Computed values

We ran HSE12s on platinum-site rhodium (Rh_Pt) in Sr2PtH4 (I4/mmm) (1 out of 5) (remark: doubtful: differences from other cells or methods may come from unequal k-meshes, smearings or other settings) and found that its largest on-site spin moment is 0.307 μB. We ran DFT (PBEsol) on a sheet of AsSeCl and found that its theoretical maximum gap around the Fermi energy is 1.206 eV and its theoretical gap between the highest occupied and lowest unoccupied levels is 1.206 eV. We ran hybrid DFT (HSE06) on tungsten-site manganese (Mn_W) in 2H-WTe2 (1 out of 8) and found that its total spin moment per cell is 1 μB and its largest on-site spin moment is 3.832 μB. We ran r²SCAN+SOC on In5GaN4Sb2 (Cm) and found that its density of states within about 0.4 eV of the Fermi energy is 0.126 states/eV per atom. We ran hybrid DFT (HSE06) on YbSb2O4Cl (P4/mmm) and found that its density of states within about 0.4 eV of the Fermi energy is 0.267 states/eV per atom. We ran DFT (r2SCAN) on Pb4S3Se (P2_1/m) (remark: doubtful) and found that its harmonic mean of the directional hole effective masses is 0.147 m₀. When gold-site calcium (Ca_Au) in Nb3Au2 (I4/mmm) (1 out of 10) is calculated with PET-OMat-S (machine-learned potential), the ΔE_sub is 1.31 eV. When Hg2Zn2S3Se (Pm) is calculated with hybrid DFT (HSE06), the theoretical maximum gap around the Fermi energy is 1.273 eV and the theoretical gap between the highest occupied and lowest unoccupied levels is 1.273 eV. We ran DFT (PBEsol) on Pb4CdS5(110) (I4) (6.5 Å thin film) and found that its surface energy per unit area is 0.28 J/m^2. When Ba3Ag4Sn2(110) (C2/m) (8.9 Å thin film) is calculated with MS-PBEl, the theoretical band gap is 0.00 eV. When the (11-20) surface of Al2NP (R3m) (3.5 Å film) is calculated with DFT (r2SCAN), the theoretical minimum direct band gap is 3.277 eV. We ran HISS+SOC on a (100) film of AgZn2GaS4 (about 11 Å thick ({110} on the underlying tetragonal axes)) and found that its conduction band minimum below the vacuum level is 4.25 eV. When a neutral vacant arsenic site (Va_As) in AsP3 (R3m) (64-atom supercell) is calculated with BEEF-vdW, the density of states within about 0.4 eV of the Fermi energy is 0.189 states/eV per atom. We ran r²SCAN+SOC on Sc2Pd2Sn (P4/mbm) and found that its theoretical band gap is 0.00 eV. When sulfur-site bromine (Br_S) (site 1 of 2) in La4PtSeS2 (P2/m) (1 out of 8) is calculated with r²SCAN+SOC, the density of states within about 0.4 eV of the Fermi energy is 0.634 states/eV per atom. We ran DFT-LDA on Sc2C (P-3m1) (remark: doubtful: it includes the strain energy of another functional's geometry) and found that its E_f is -0.45 eV per atom. When Hf3ZrO8 (Pm) is calculated with evGW0@r²SCAN, the theoretical maximum gap around the Fermi energy is 4.769 eV and the theoretical gap between the highest occupied and lowest unoccupied levels is 4.769 eV. We ran DFT (PBEsol) on RuNiCuAl2(110) (I4mm) (8.4 Å thin film) and found that its surface energy per unit area is 2.07 J/m^2. When W2B3 (Imm2) is calculated with rev-vdW-DF2, the density of states within about 0.4 eV of the Fermi energy is 0.272 states/eV per atom. We ran GAM on hafnium-site titanium (Ti_Hf) in HfSb2 (I4/mcm) (1 out of 8) and found that its density of states within about 0.4 eV of the Fermi energy is 0.433 states/eV per atom. We ran DFT (r2SCAN) on selenium-site phosphorus (P_Se) (site 3 of 7) in Mg2Cd4HgSe7 (R3m) (1 out of 28) (remark: doubtful: the moment doesn't fit the electron count, so bands are partly filled on this k-mesh) and found that its total spin moment per cell is 0.556 μB and its largest on-site spin moment is 0.113 μB. We ran r²SCAN+SOC on Cu substituting for Ag in MgY3Ag4 (P4/mmm) (1 in 16) and found that its density of states within about 0.4 eV of the Fermi energy is 0.675 states/eV per atom. When La5SnTe4(100) (I4/m) (10.2 Å thin film) is calculated with DFT-LDA (remark: doubtful: it includes the strain energy of another functional's geometry), the surface energy per unit area is 0.81 J/m^2. When CdZn7S6Se2 (P3m1) is calculated with DD-r²SCANH, the theoretical maximum gap around the Fermi energy is 3.048 eV and the theoretical gap between the highest occupied and lowest unoccupied levels is 3.048 eV. We ran r²SCAN+SOC on selenium-site carbon (C_Se) in B1 ScSe (1 out of 16) and found that its density of states within about 0.4 eV of the Fermi energy is 0.589 states/eV per atom. When copper-site nickel (Ni_Cu) (4-fold site) in Sr3Cu9Al2 (C2/m) (1 out of 18) is calculated with DFT (r2SCAN), the ΔE_sub is -0.04 eV. When Ti2Pt2GaSb(110) (I-42d) (8.6 Å thin film) is calculated with DFT (PBEsol), the surface energy per unit area is 1.83 J/m^2. We ran hybrid DFT (HSE06) on neutral silicon on the tin site (Si_Sn) (site 3 of 5) in Si7Ge2Sn5 (P1) (42-atom supercell) and found that its theoretical maximum gap around the Fermi energy is 0.453 eV and its theoretical gap between the highest occupied and lowest unoccupied levels is 0.453 eV. We ran hybrid DFT (HSE06) on oxygen-site nitrogen (N_O) in Na2H4AlO4Cl (P4/nmm) (1 out of 16) and found that its theoretical gap between the highest occupied and lowest unoccupied levels is 3.583 eV, its total spin moment per cell is 1 μB and its largest on-site spin moment is 0.595 μB. When neutral gallium on the antimony site (Ga_Sb) (site 4 of 7) in In3Ga2Al2Sb7 (Cm) (42-atom supercell) is calculated with PBEsol+D3, the theoretical gap between the highest occupied and lowest unoccupied levels is 0.000 eV. When Ca2MnGe2 (C2/m) is calculated with PBEsol+DMFT, the largest long-lived d-shell local moment in the paramagnetic state is 3.174 μB and the largest equal-time local magnetic moment of any d shell is 3.390 μB. When ZnAl (P4/nmm) is calculated with MN15-L (remark: doubtful), the density of states within about 0.4 eV of the Fermi energy is 0.324 states/eV per atom.